DFT results

When a polar o-phase (Pca21) Hf0.5Zr0.5O2 (111) film with 8 layers of metal ions and vacuum on both sides (polarized along c, alternating planes of hafnium and zirconium, F⁻ attached to the positive face and fluorine substituted for oxygen on the negative face, 1 of each per 45 Å²) is calculated with one-shot HSE06 on r2SCAN+rVV10 orbitals and geometries (remark: not checked against measurements; the k-mesh can miss a band edge), the χ (bulk CBM, P⁺ surface) is 2.74 eV and the electron affinity χ of the negatively poled surface, referenced to the bulk conduction band minimum is 2.03 eV.
When a free-standing (001) film of 10 cation layers cut from α-PbO2-type (Pbcn) TiO2 (indexed on a 4.5 × 5.5 × 4.9 Å cell, bare) is calculated with one-shot HSE06 on r2SCAN+rVV10 orbitals and geometries (remark: not checked against measurements; one-shot gaps come out too wide in this compound; the k-mesh can miss a band edge), the electron affinity E_vac − EC (avg. of both sides) is 3.46 eV and the theoretical band-gap energy (counting any surface states) is 4.5 eV.
When a freestanding (111)-oriented monoclinic HfO2 (P21/c) thin film with a thickness of 5 cation layers (49 Å² surface cell, 1 × (one O swapped for 2 Cl) on each of the top and bottom faces) is calculated with one-shot HSE06 on r2SCAN+rVV10 orbitals and geometries (remark: not checked against measurements; the k-mesh can miss a band edge), the depth of the bulk conduction band minimum below the mean vacuum level of the two faces is 3.34 eV.
We ran r2SCAN+rVV10 on a free-standing (010) film of 6 cation layers cut from polar orthorhombic (Pca21) ZrO2 (polar axis c, bare) (remark: not checked against measurements; the k-mesh can miss a band edge) and found that its depth of the bulk conduction band minimum below the mean vacuum level of the two faces is 3.27 eV.
When a free-standing (110) film of 14 cation layers cut from zinc blende (F-43m) ZnO (4.5 x 4.5 x 4.5 Å reference cell for hkl, uncovered surfaces) is calculated with r2SCAN+rVV10 (remark: not checked against measurements; the k-mesh can miss a band edge), the depth of the bulk conduction band minimum below the mean vacuum level of the two faces is 5.11 eV.